{"formula": "α-Ga2O3 (R-3c) containing 2.6×10²¹ cm⁻³ substitutional Ce on Ga sites (6.25% site fraction)", "case": "regularly spaced neutral dopants, constrained to the pristine r2SCAN cell, no SO coupling", "xc": "DFT (r2SCAN)", "remark": "the same calculation in HSE06 missed its lab check; dopant states pin the Fermi level, so the carrier count is an estimate", "optical effective mass along c (undoped host with as many electrons in rigid bands) [m_e]": 0.323, "optical effective mass perpendicular to c (undoped host with as many electrons in rigid bands) [m_e]": 0.312}
{"formula": "hexagonal wurtzite-phase CdS, space group P6₃mc (No. 186), with Cl on 6.25% of the S sites (1.2×10^21 cm^-3)", "case": "periodic impurity array (q = 0), undoped r2SCAN+rVV10 latt. params., w/o SOC", "xc": "DFT (r2SCAN)", "remark": "the same calculation in HSE06 missed its lab check", "optical effective mass along c (undoped host with as many electrons in rigid bands) [m_e]": 0.487, "optical effective mass perpendicular to c (undoped host with as many electrons in rigid bands) [m_e]": 0.519}
{"formula": "Zn-substituted GaAlAs2 (P-4m2, 12.5% of the Ga sublattice, dopant concentration 1.4×10²¹ cm⁻³)", "case": "non-SOC calculation, ordered alloy host at its undoped r2SCAN lattice constants, periodic neutral impurity array", "xc": "DFT (r2SCAN)", "remark": "the same calculation in HSE06 missed its lab check", "optical effective mass along c (undoped host with as many holes in rigid bands) [m_e]": 0.510, "optical effective mass perpendicular to c (undoped host with as many holes in rigid bands) [m_e]": 0.510}
{"formula": "Se-substituted GaAlAs2 (P-4m2, 6.25% of the As sublattice, dopant concentration 1.4×10²¹ cm⁻³)", "case": "non-SOC calculation, ordered alloy host at its undoped r2SCAN lattice constants, periodic neutral impurity array", "xc": "DFT (r2SCAN)", "remark": "the same calculation in HSE06 missed its lab check", "optical effective mass along c (undoped host with as many electrons in rigid bands) [m_e]": 0.409, "optical effective mass perpendicular to c (undoped host with as many electrons in rigid bands) [m_e]": 0.348}
{"formula": "SnO2 (P42/mnm) with I on 3.12% of the O sites (1.7×10²¹ cm⁻³)", "case": "periodic array of neutral dopants, at the undoped r2SCAN lattice, site symmetry m, no spin-orbit coupling", "xc": "TASK on r2SCAN geometries", "remark": "the same calculation in HSE06 missed its lab check; the host is distorted throughout the cell; another form is close in energy, and other methods may prefer it", "optical effective mass along c (undoped host with as many electrons in rigid bands) [m_e]": 0.406, "optical effective mass perpendicular to c (undoped host with as many electrons in rigid bands) [m_e]": 0.490}
{"formula": "Zr-substituted α-Ga2O3 (R-3c, 1.56% Zr on the Ga site, 6.5×10²⁰ cm⁻³)", "case": "regularly spaced neutral dopants, constrained to the pristine r2SCAN cell, no SO coupling", "xc": "DFT (r2SCAN)", "remark": "the same calculation in HSE06 missed its lab check", "optical effective mass along c (undoped host with as many electrons in rigid bands) [m_e]": 0.385, "optical effective mass perpendicular to c (undoped host with as many electrons in rigid bands) [m_e]": 0.368}
{"formula": "Zn-substituted InAlP2 (P-4m2, 6.25% of Al atoms replaced, dopant density 6.8×10²⁰ cm⁻³)", "case": "non-SOC calculation, ordered alloy host at its undoped r2SCAN lattice constants, periodic neutral impurity array", "xc": "TASK on r2SCAN geometries", "remark": "the same calculation in HSE06 missed its lab check", "optical effective mass along c (undoped host with as many holes in rigid bands) [m_e]": 0.723, "optical effective mass perpendicular to c (undoped host with as many holes in rigid bands) [m_e]": 0.613}
{"formula": "α-Ga2O3 (R-3c) containing 2.6×10²¹ cm⁻³ substitutional Cl on O sites (4.17% site fraction)", "case": "regularly spaced neutral dopants, constrained to the pristine r2SCAN cell, no SO coupling", "xc": "HSE06 on r2SCAN geometries", "remark": "this method missed its lab check", "optical effective mass along c (undoped host with as many electrons in rigid bands) [m_e]": 0.538, "optical effective mass perpendicular to c (undoped host with as many electrons in rigid bands) [m_e]": 0.501}
{"formula": "Br_S-doped HfS2 (P-3m1) at 5.56% site fraction, 1.7×10²¹ Br/cm³", "case": "layered bulk, periodic dopants (q = 0), undoped r2SCAN+rVV10 cell, w/o SOC", "xc": "HSE06 on r2SCAN+rVV10 geometries", "remark": "this method missed its lab check", "optical effective mass along c (undoped host with as many electrons in rigid bands) [m_e]": 8.72, "optical effective mass perpendicular to c (undoped host with as many electrons in rigid bands) [m_e]": 0.466}
{"formula": "Ga-substituted Si3Ge (P-4m2, 1.56% of Ge atoms replaced, dopant density 1.9×10²⁰ cm⁻³)", "case": "non-SOC calculation, ordered alloy host at its undoped r2SCAN lattice constants, periodic neutral impurity array", "xc": "LAK on r2SCAN geometries", "remark": "the same calculation in HSE06 missed its lab check", "optical effective mass along c (undoped host with as many holes in rigid bands) [m_e]": 0.326, "optical effective mass perpendicular to c (undoped host with as many holes in rigid bands) [m_e]": 0.330}
{"formula": "B-doped InGaZnO4 (R3m, 11.1% of Zn sites substituted, 1.4×10²¹ cm⁻³)", "case": "ordered uncharged dopants of point symmetry m, crystal with separate gallium and zinc layers, r2SCAN-optimized lattice of the undoped material, spin-orbit effects ignored", "xc": "TASK on r2SCAN geometries", "remark": "the same calculation in HSE06 missed its lab check; another form is close in energy, and other methods may prefer it", "optical effective mass along c (undoped host with as many electrons in rigid bands) [m_e]": 0.557, "optical effective mass perpendicular to c (undoped host with as many electrons in rigid bands) [m_e]": 0.444}
{"formula": "Zn2SnO4 (P4122) with In on 3.12% of the Zn sites (7.7×10²⁰ cm⁻³)", "case": "periodic array of neutral dopants, site beside 6 O, at the undoped r2SCAN lattice, site symmetry 2, no spin-orbit coupling", "xc": "TASK on r2SCAN geometries", "remark": "the same calculation in HSE06 missed its lab check; another form is close in energy, and other methods may prefer it", "optical effective mass along c (undoped host with as many electrons in rigid bands) [m_e]": 0.421, "optical effective mass perpendicular to c (undoped host with as many electrons in rigid bands) [m_e]": 0.414}
{"formula": "InGaZnO4:Zr (R3m) at a doping concentration of 4.9×10²⁰ cm⁻³ (4% of In replaced)", "case": "gallium and zinc occupying different crystal layers, neutral dopant superlattice, r2SCAN cell parameters of the undoped host, SOC excluded", "xc": "LAK on r2SCAN geometries", "remark": "the same calculation in HSE06 missed its lab check", "optical effective mass along c (undoped host with as many electrons in rigid bands) [m_e]": 0.361, "optical effective mass perpendicular to c (undoped host with as many electrons in rigid bands) [m_e]": 0.358}